Compound, Case, Theory, Remark, Mean magnitude of the ¹¹⁵In quadrupolar coupling constant C_Q over 5 sites where that atom is In [MHz], Smallest ¹¹⁵In NMR quadrupolar coupling magnitude C_Q among 5 sites where the atom in question is indium [MHz], Largest ¹¹⁵In NMR quadrupolar coupling magnitude C_Q among 5 sites where the atom in question is indium [MHz], 1σ scatter of absolute ¹¹⁵In C_Q values over 5 sites occupied by In [MHz]
"In-Ga-Zn oxide (amorphous, 2:1:1 metal atomic ratio)", nearest metal to an H on metal at an O vacancy holding two H (charge 0), LAK on r²SCAN geometries, "such values missed their lab check, which had only other elements; a learned potential made the glass; some sites include a lasting rearrangement of the glass", 238, 114, 332, 90